transition-state theory on optB88-vdW//r2SCAN+rVV10 predicts that the reaction O-[C3H9Si]* + Y(MeCp)3 → O-Y(MeCp)2* + [C3H9Si]MeCp (Y(MeCp)3 = tris(methylcyclopentadienyl)yttrium) at a full inhibitor layer of (dimethylamino)trimethylsilane (bound by SiMe3(NMe2) + H* → SiC3H9* + C2H7N; 2.5 per nm²) on amorphous HfO2 with 6.7 OH/nm² (1.19 nm² cell, gas at 10 Pa) (remark: not checked against measurements; from a constrained structure, not a true saddle; one patch of a glass that a learned potential made; the final products' energy is unknown; with estimated vibrations) has a log10 of the site-normalized net reaction rate in s⁻¹ at 150 °C, with competing channels neglected of -33.5, a log10 of the site-normalized net reaction rate in s⁻¹ at 250 °C, with competing channels neglected of -27.7 and a log10 of the site-normalized net reaction rate in s⁻¹ at 350 °C, with competing channels neglected of -23.8.

transition-state theory on r2SCAN+rVV10 gives the reaction HfCp2Me2 → Hf(C5H5)Me2* + C5H5* (HfCp2Me2 = bis(cyclopentadienyl)dimethylhafnium) at a full inhibitor layer of acetic acid (bound by AcOH → C2H3O2* + ½ H2; 7.6 per nm²) on bare Ru(0001) (1.57 nm² cell, gas at 10 Pa) (remark: not checked against measurements; a structure isn't fully relaxed; a surface atom is drawn up, over an unknown barrier; from a constrained structure, not a true saddle; the final products' energy is unknown; the inhibitors move aside, over an unknown barrier; the top may be a constrained point on the way into the layer; with estimated vibrations) a log10 of the site-normalized net reaction rate in s⁻¹ at 150 °C, with competing channels neglected of -79.9, a log10 of the site-normalized net reaction rate in s⁻¹ at 250 °C, with competing channels neglected of -65.3 and a log10 of the site-normalized net reaction rate in s⁻¹ at 350 °C, with competing channels neglected of -55.3.

transition-state theory on optB88-vdW//r2SCAN+rVV10 gives the reaction [C6H13F3NSi]* + Hf(NMe2)4 → NMe2* + [C6H13F3NSi]Hf(NMe2)3* (Hf(NMe2)4 = tetrakis(dimethylamido)hafnium) at a full inhibitor layer of (dimethylamino)dimethyl(3,3,3-trifluoropropyl)silane (bound by SiMe2(C2H4CF3)(NMe2) → SiC6H13NF3* + CH3*; 1.3 per nm²) on bare W(110) (1.48 nm² cell, gas at 10 Pa) (remark: not checked against measurements; an unconfirmed saddle; other bonds change too; the reference layer relaxed to a lower form; with estimated vibrations) a log10 of the site-normalized net reaction rate in s⁻¹ at 150 °C, with competing channels neglected of -22.1, a log10 of the site-normalized net reaction rate in s⁻¹ at 250 °C, with competing channels neglected of -18.9 and a log10 of the site-normalized net reaction rate in s⁻¹ at 350 °C, with competing channels neglected of -16.9.

transition-state theory on ωB97M-V//r2SCAN+rVV10 predicts that the reaction [C2H6N]* + Ru(tmm)(CO)3 → [C2H6N]Ru(tmm)(CO)2* + CO (Ru(tmm)(CO)3 = tricarbonyl(trimethylenemethane)ruthenium) at a full inhibitor layer of (dimethylamino)trimethylsilane (bound by SiMe3(NMe2) → SiC3H9* + C2H6N*; 0.7 per nm²) on dried a-SiO2 substrate with strained Si exposed at the surface and free OH at 1.4 groups/nm² (1.45 nm² cell, gas at 10 Pa) (remark: not checked against measurements; an unconfirmed saddle; one patch of a glass that a learned potential made; the slab has a lower form; with estimated vibrations) has a log10 of the site-normalized net reaction rate in s⁻¹ at 150 °C, with competing channels neglected of -18.0, a log10 of the site-normalized net reaction rate in s⁻¹ at 250 °C, with competing channels neglected of -14.7 and a log10 of the site-normalized net reaction rate in s⁻¹ at 350 °C, with competing channels neglected of -12.5.

transition-state theory on rev-vdW-DF2//r2SCAN+rVV10 gives the reaction C2H5S* → C2H5* + S* at a full inhibitor layer of diethyl disulfide (bound by Et2S2 → 2 C2H5S*; 2.8 per nm²) on clean TiN(100) (1.78 nm² cell) (remark: r2SCAN+rVV10 missed its lab check on layers' densities and losses; a lower path may exist; the loss may only thin the layer; the product can fall back, so it assumes a further step that takes 1 s; the products may lie far above their lowest places; with estimated vibrations) a log10 of the site-normalized net reaction rate in s⁻¹ at 150 °C, with competing channels neglected of -16.9, a log10 of the site-normalized net reaction rate in s⁻¹ at 250 °C, with competing channels neglected of -13.7, a log10 of the site-normalized net reaction rate in s⁻¹ at 350 °C, with competing channels neglected of -11.5 and a log10 of the site-normalized net reaction rate in s⁻¹ at 450 °C, with competing channels neglected of -9.9.

transition-state theory on optB88-vdW//r2SCAN+rVV10 gives the reaction Ru(chd)(CO)3 → Ru(chd)(CO)2* + CO* (Ru(chd)(CO)3 = tricarbonyl(1,3-cyclohexadiene)ruthenium) at a full inhibitor layer of 3-hexyne (bound by hexyne → C6H9* + ½ H2; 2.7 per nm²) on bare Cu(111) (1.48 nm² cell, gas at 10 Pa) (remark: not checked against measurements; the product can fall back, so it assumes a further step that takes 1 s; with estimated vibrations) a log10 of the site-normalized net reaction rate in s⁻¹ at 150 °C, with competing channels neglected of -15.4, a log10 of the site-normalized net reaction rate in s⁻¹ at 250 °C, with competing channels neglected of -15.2 and a log10 of the site-normalized net reaction rate in s⁻¹ at 350 °C, with competing channels neglected of -15.0.